Formula	Symmetry	System	Functional	Remark	Result	lab value
MoS4Zr	Pmma, No. 51	sheet, 1-layer slab	PBE+D3(BJ)	-	average DOS within approximately ±0.2 eV of the Fermi level 0.577 states/eV per atom	-
In3GaSe2S2	P3m1	-	SevenNet-0+D3(BJ) (machine-learned potential)	-	incompressibility 34 GPa	-
BiMg2Rb2Sb	P4mm, No. 99	neutral Sb_{Bi}, 24-atom simulation cell	DFT-PBE	-	average nearest-neighbor outward relaxation at the defect site -0.014 Å; maximum host-atom displacement Δr_max 0.032 Å	-
wurtzite AlSb(10-10) surface	P63mc, No. 186	15.0 Å thick film	AM05	-	calculated minimum vertical band gap 1.129 eV	bulk AlSb (zincblende, F-43m): smallest direct gap 2.3 eV (295 K, critical point E0, electroreflectance)
MoSi6W2(001) surface	C222, No. 21	13.2 Å thick film	PET-OMat-S (machine-learned potential)	-	surface energy 1.65 J/m^2	-
As3Sn4(10-11) surface	R-3m, No. 166	10.6 Å thick film	DFT-PBEsol	-	average DOS within approximately ±0.2 eV of the Fermi level 0.396 states/eV per atom	-
NbWSe4	Pmmn	neutral W-on-Nb antisite, 24-atom cell	PBE+D3(BJ)	-	average nearest-neighbor outward relaxation at the defect site -0.033 Å; maximum host-atom displacement Δr_max 0.051 Å	-
HfO8Ti3	C222, No. 21	Ti-site vanadium (site 1 of 2), sublattice concentration 1/9	DFT-PBE	-	net μ_spin per cell 1 μ_B; maximum local spin moment 1.028 μ_B	-
Mn3ZnN	Pm-3m	-	DFT-PBEsol	-	mean atomic volume 10.4 Å³/atom	-
wurtzite HgS(10-10) surface	-	3.6 Å thick film	DFT-PBEsol	-	CBM depth below vacuum 4.48 eV	-
AlCl4Cr3O4	-	neutral V_{Cr} (6-fold site) in a sheet, 24-atom simulation cell	DFT-HSE06	-	calculated energy gap between occupied and unoccupied states 0.623 eV; net μ_spin per cell 12 μ_B; maximum local spin moment 2.731 μ_B	-
hexagonal close-packed Al(10-10) surface	-	9.9 Å thick film	MS2	-	work function φ 4.08 eV	Al (Fm-3m): work function 4.23 eV
CuAl3	C2/m	neutral Al-on-Cu antisite, 48-atom cell	DFT-r2SCAN	-	average DOS within approximately ±0.4 eV of the Fermi level 0.318 states/eV per atom	-
Ti2ZrVGe2Si6	C222	-	DFT-PBEsol	-	mean atomic volume 14.5 Å³/atom	-
O4RuTi(010) surface	Cmmm, No. 65	10.0 Å thick film	DFT (LDA)	doubtful	work function φ 6.02 eV	-
AsBrMo	-	sheet	DFT-PBEsol	doubtful	valence band maximum below the vacuum level 5.98 eV	-